r2SCAN+rVV10 gives AlEt3 adsorbed on bare amorphous InGaZnO4 (coverage 0.86 per nm², intact) (remark: one small patch, and a learned potential made the glass; at best metastable, as a reacted form is lower in r2SCAN+rVV10) a surface distortion energy of 0.99 eV, an E_def(adsorbate) of 1.51 eV, a ΔE_int of the deformed adsorbate and slab of -5.27 eV and a nonlocal dispersion contribution to the adsorption energy of -0.70 eV.
optB88-vdW//r2SCAN+rVV10 predicts that the reaction OH* + HexSH → C6H13S* + H2O (HexSH = hexanethiol) on amorphous SiO₂ surface with an OH density of 4.1 nm⁻² (1.45 nm² cell) (remark: r2SCAN+rVV10 missed its lab check on barriers; one patch of a glass that a learned potential made; the slab has a lower form) has an energy barrier with respect to the adsorbed state of 1.48 eV and a transition-state energy relative to the separated reactants of 0.19 eV.